{"compound": "LaGaOSe₂", "space_group": "No. 29", "method": "HSE06", "theoretical least direct gap [eV]": 2.50}
{"compound": "Sr₄BiO₆", "space_group": "No. 167", "method": "HSE06", "theoretical band gap [eV]": 0.23}
{"compound": "CaW₁₅Rh₄₈", "space_group": "No. 42", "method": "r²SCAN", "magnetic moment [μB/atom]": 0.00}
{"compound": "Ca₂ZrO₄", "space_group": "No. 55", "system": "H in an interstitial position", "method": "r²SCAN, against HSE06's band edges", "defect's donor level, below the conduction-band bottom [eV]": 1.96, "defect's acceptor level, above the valence-band top [eV]": 3.51, "defect's deepest level, from the nearer band edge [eV]": 1.96, "formation energy of interstitial H⁺ at the valence-band top, from H2 gas [eV]": -1.80}
{"compound": "Zr3O", "space_group": "R-3c", "system": "(11-20) surface", "method": "r²SCAN+rVV10", "work function [eV]": 3.71}
{"compound": "CaCu₂O₄(110)", "space_group": "No. 88", "method": "r²SCAN", "surface energy [J/m2]": 1.49}
{"compound": "Tb₂Ir₂Sn(101)", "space_group": "No. 15", "method": "r²SCAN", "work function [eV]": 3.73}
{"compound": "Pb23MgO24", "space_group": "Amm2", "method": "HSE06+D3", "theoretical band gap with spin-orbit coupling [eV]": 1.84, "density [g/cm³]": 9.43, "energy above competing phases [meV/atom]": 32}
{"compound": "Ca3Os4Ge4", "space_group": "I-43m", "method": "r²SCAN", "density [g/cm³]": 8.88, "cohesive energy [eV/atom]": 5.27, "states at Fermi level [per eV per atom]": 0.534}
{"compound": "La₂Pd₄GaGe₃", "space_group": "No. 99", "method": "r²SCAN", "bulk modulus [GPa]": 110}
{"compound": "CaZn", "space_group": "Pm-3m", "method": "r²SCAN+rVV10", "magnetic moment [μB/atom]": 0.00}
{"compound": "Ti₂VMo₂", "space_group": "No. 166", "method": "PBEsol", "formation energy [eV/atom]": -0.07}